* Cr₂V₃W₇ in Immm, +2.4% isotropic strain within the (100) plane: hybrid DFT (HSE06) volume per atom 15 Å³ per atom
* Ge₈PbSn₃ in P3m1, (112̄0)-plane biaxial strain: -2.25%, cell clamped out of plane: r2SCAN+rVV10 computed band gap E_g 0.0 eV
* LaBiAl2O6 in I4mm: DFT-PBEsol highest Γ-point phonon frequency of the simulation cell 770.3 cm^-1
* ordered Ga₀.₈Al₀.₂P₀.₂As₀.₈ in R3m: DFT-PBEsol (remark: without LO-TO splitting) ω_max(Γ) 429 cm^-1